Calculated properties

transition-state theory on optB88-vdW//r2SCAN+rVV10 (no better than guessing on published processes) run on W(110) (bare) against a-Si3N4 terminated by NH2 at 4.3 per nm² and NH at 4.3 per nm², initial uptake of dicarbonyl(methylcyclopentadienyl)(nitrosyl)molybdenum after the inhibitor bis(dimethylamino)dimethylsilane (100 Pa; a layer with a one-molecule gap in each cell wherever it stays), precursor pressure at the surface 10 Pa (remark: r2SCAN+rVV10 missed its lab check on sticking probabilities; first steps on ideal surfaces, not a film's selectivity; one patch of a glass that a learned potential made; the slab has a lower form; this approach missed its lab check on selectivity; uptake on W(110) may be too high) finished: decadic logarithm of the uptake rate ratio r(W(110))/r(Si3N4) at 150 °C = 9.8, decadic logarithm of the uptake rate ratio r(W(110))/r(Si3N4) at 250 °C = 9.0, decadic logarithm of the uptake rate ratio r(W(110))/r(Si3N4) at 350 °C = 8.4